First-principles data

- Rb4HCl2Br in P2/m, -0.5% uniaxial strain parallel to [100]: DFT-HSE06 longest Cl bond length in the first coordination shell 3.405 Å, average transverse strain 0.152 %
- PdS2Cl6 in P-1, at 2 GPa: HSE06+D3 longest Cl bond length in the first coordination shell 2.293 Å, ΔV/V_0 -12.42 %